| Crystal | Symmetry | Theory | Result |
|---|---|---|---|
| Ni₆ZnB₂ | Immm, orthorhombic | r²SCAN | real relative permittivity (n² − k²) at 633 nm -6.4; Im(ε) at 633 nm 21 |
| Y₆CrGe₂S₁₄ | P1, triclinic | r²SCAN | CBM effective mass 7.90 m_0 |